We ran DFT (r2SCAN) on Fe2Co13(10-1) (C2/m) and found that its surface energy is 2.7 J/m2.
We ran DFT (PBEsol) on LiBa4CaSi8B4O28(111) (Fmm2) and found that its surface energy is 0.9 J/m2.